First-principles data

ordered Ba₀.₇₅Ca₀.₂₅S [Pmma, No. 51] / DFT-PBEsol / volume: 29.7 Å³ per atom